With r2SCAN meta-GGA, we obtain for Y2PtGe [P21/m] a formation energy of -1.2 eV/atom.
Calculations on TiMnP [Pnma] with r2SCAN meta-GGA yield a largest atomic moment of 2.32 μB, a magnetisation of 0.61 T, a size of the spin polarisation at Fermi level of 54 % and a lead of parallel spins over the best other order of 38 meV per magnetic atom.